{"formula": "BC_ad → B_ad + C_ad on NiSi2(111) (Si termination)", "xc": "rev-vdW-DF2", "B–C distance in the transition state, breaking bond [angstrom]": 2.48, "TS imaginary mode frequency with a frozen slab (absolute value) [cm-1]": 207, "net Bader charge of the adsorbate at the transition state [e]": -2.53, "ZPE correction to the forward barrier [eV]": -0.05}
{"formula": "the reaction BC* → B* + C* on Ru(0001)", "xc": "rev-vdW-DF2", "B–C distance in the transition state, breaking bond [angstrom]": 2.13, "TS imaginary mode frequency with a frozen slab (absolute value) [cm-1]": 338, "net Bader charge of the adsorbate at the transition state [e]": -0.45, "ZPE correction to the forward barrier [eV]": -0.04}